DFT results

DFT-HSE06 gives a substitutional Li impurity at the Ga site (Li_Ga) in Ga1 N1 (charge 0, spin 1, about Cs symmetry, nucleus: Li with 4 N at 1.91 to 2.33 Å, part of the defect, 2.25 Å from the atom with the most spin) a contact hyperfine coupling to the lithium-7 nucleus of -6.61 MHz, a ⁷Li dipolar hyperfine coupling T (A∥ = a_iso + 2T) of -1.49 MHz, a nuclear quadrupole coupling constant of lithium-7 of 0.42 MHz, an EFG asymmetry parameter η of 0.42, a Voronoi spin population of the atom of 0.058 electrons and an integrated s spin density inside the atomic PAW sphere of -0.001 electrons.

DFT-HSE06 predicts that a Li–vacancy defect pair (Li_i–V_Si) in Si (charge +1, spin 1, about Cs symmetry, nucleus: Li with 3 Si at 2.45 to 2.54 Å, part of the defect, 2.45 Å from the atom with the most spin) has a contact hyperfine coupling to the lithium-7 nucleus of 26.9 MHz, a ⁷Li dipolar hyperfine coupling T (A∥ = a_iso + 2T) of -2.80 MHz, a nuclear quadrupole coupling constant of lithium-7 of -0.12 MHz, a Voronoi spin population of the atom of 0.316 electrons, an integrated s spin density inside the atomic PAW sphere of 0.007 electrons and a p-orbital spin population in the atom's PAW sphere of 0.027 electrons.

r2SCAN on HSE06 geometries predicts that a Li–F defect pair (Li_Zn–F_O) in monoclinic Ga1 In1 O4 Zn1 (P2/m) (Ga and Zn ordered in rows, charge +2, spin 1, on the O site with 3 In and 1 Zn at a mean 2.12 Å, about C1 symmetry, nucleus: Li with 4 O at 1.87 to 2.11 Å and 1 F at 2.04 Å, part of the defect, 1.96 Å from the atom with the most spin) has a contact hyperfine coupling to the lithium-7 nucleus of -2.17 MHz, a ⁷Li dipolar hyperfine coupling T (A∥ = a_iso + 2T) of 1.27 MHz, a nuclear quadrupole coupling constant of lithium-7 of 0.12 MHz and a Voronoi spin population of the atom of -0.008 electrons.